Calculated properties

According to r2SCAN, W12SiB6 (space group Im-3) has a mean Bader charge (W) of 0.51 e, a mean Bader charge (Si) of -0.53 e and a mean Bader charge (B) of -0.93 e.
At the r2SCAN level, Y5Mg4Al (space group P4/mmm) shows a bulk modulus of 48 GPa.
According to r2SCAN, Rb2FePu3O12 (space group C2/m) has an effective density of valence states at 300 K of 4.2e+20 per cm³, a distance to the next valence band of its spin of 0.04 eV and a distance to the valence top of the other spin of 0.71 eV.
At the r2SCAN level, LaMgAg2Al (space group I-4m2) shows a quadrupole coupling size (Mg) of 2.06 MHz, a highest NQR line (Mg) of 0.619 MHz, a field gradient Vzz (Ag) of 5.19 ×10²¹ V/m², a field gradient's asymmetry (Ag) of 0.12, a field gradient Vzz (Al) of -1.07 ×10²¹ V/m² and a field gradient's asymmetry (Al) of 0.00.
At the r²SCAN+U level, Sr3CoO5 (space group I4/mcm) shows an electron density of states mass of 21 m_e, an effective density of conduction states at 300 K of 2.5e+21 per cm³, a distance to the next conduction band of its spin of 0.00 eV, a hole mass of 2.2 m_e, a hole density of states mass of 9.7 m_e and an effective density of valence states at 300 K of 7.6e+20 per cm³.
According to r2SCAN, CaAu4Al2 (space group I4/mmm) has a unscreened plasma energy of free electrons of 5.73 eV, a least unscreened plasma energy over polarisations of 5.13 eV, a lowest plasmon of 11.82 eV, a plasmonic quality −ε1/ε2 at 633 nm of 0.71, a sunlight absorbed by an opaque piece of 31 % and a daylight through a 10 nm film of 25 %.
At the HSE06 level, NaHgBr3 (space group P-1) shows a calculated band gap of 3.1 eV.
At the r2SCAN level, Ca3La3Ge4 (space group Amm2) shows a reflectance (450 nm) of 48 %, a reflectance (550 nm) of 48 %, a reflectance (633 nm) of 48 % and a reflectance (650 nm) of 47 %.
At the HSE06 level, HgGeS3 (space group P-1) shows a calculated band gap of 2.9 eV.
At the r2SCAN level, Y8Pd2Ag (space group C2/m) shows a field gradient Vzz (Pd) of -11.5 ×10²¹ V/m², a field gradient's asymmetry (Pd) of 0.66, a quadrupole coupling size (Pd) of 183 MHz, a highest NQR line (Pd) of 51.3 MHz, a field gradient Vzz (Ag) of -1.95 ×10²¹ V/m² and a field gradient's asymmetry (Ag) of 0.09.
At the r2SCAN level, Mg3Ru2PdSn3 (space group P-62m) shows a field gradient Vzz (Mg) of 1.21 ×10²¹ V/m², a field gradient's asymmetry (Mg) of 0.73, a quadrupole coupling size (Mg) of 5.84 MHz, a highest NQR line (Mg) of 1.62 MHz, a field gradient Vzz (Ru) of 6.43 ×10²¹ V/m² and a field gradient's asymmetry (Ru) of 0.00.
At the HSE06 level, MnGa2I2Br6 (space group C2/m) shows a calculated least direct gap of 3.65 eV and a calculated band gap with spin-orbit coupling of 3.52 eV.
At the r2SCAN level, Sc2Co2Sn (space group Cmmm) shows an interband ε2 (3 eV) of 16 and an interband ε2 (5 eV) of 7.9.
According to r²SCAN+rVV10, C28H24Cd2N6O12 (space group P-1) has a volume of 10 Å³/atom.
According to r2SCAN, LaRh4Bi (space group F-43m) has an electrons per atom (filled shells, Bi 6s) of 1.7, a band centre from the Fermi level (filled shells, Bi 6s) of -11.32 eV, an electrons per atom (filled shells, Bi 6p) of 2.9 and a band centre from the Fermi level (filled shells, Bi 6p) of -4.14 eV.
According to r2SCAN, Ba6SrIn2 (space group C2/m) has a quadrupole coupling size (In) of 117 MHz and a highest NQR line (In) of 19.1 MHz.
According to r2SCAN, Rb3TbDy2O6 (space group C2/m) has an electron mass (along a) of 0.56 m_e, an electron mass (along b) of 0.56 m_e and an electron mass (normal to the ab plane) of 0.63 m_e.
At the r2SCAN level, HfAs2 (hafnium diarsenide) (space group I4/mcm) shows a field gradient Vzz (Hf) of -4.84 ×10²¹ V/m², a field gradient's asymmetry (Hf) of 0.00, a quadrupole coupling size (Hf) of 395 MHz, a highest NQR line (Hf) of 84.6 MHz, a field gradient Vzz (As) of 17.1 ×10²¹ V/m² and a field gradient's asymmetry (As) of 0.51.
At the r2SCAN level, Pt9Al2Sn (space group P4/mmm) shows a mean Bader basin volume (Pt) of 17.7 Å³, a mean Bader basin volume (Al) of 5.2 Å³ and a mean Bader basin volume (Sn) of 13.5 Å³.
At the r²SCAN+rVV10 level, Tl4SnSe4 (space group P21/c) shows an electrons per atom (filled shells, Se 4p) of 4.5 and a band centre from the valence band top (filled shells, Se 4p) of -1.98 eV.
According to r2SCAN, AgCrTeF2 (space group P4/mmm) has a log moment slope with log volume of 0.33 and a hydrostatic bulk modulus of 61.6 GPa.
According to r2SCAN, TiP2O7 (titanium pyrophosphate) (space group P21) has a mean electron effective mass of 5.30 m_e.
According to r2SCAN, Ca3LaAl8 (space group R3m) has a formation energy of -0.4 eV/atom.
At the r²SCAN+rVV10 level, LaAuBi (space group R-3m) shows an absorption of a small sphere in water (400 to 700 nm) of 15 μm²/μm³ and an absorption of a small sphere in water (700 to 1350 nm) of 8.2 μm²/μm³.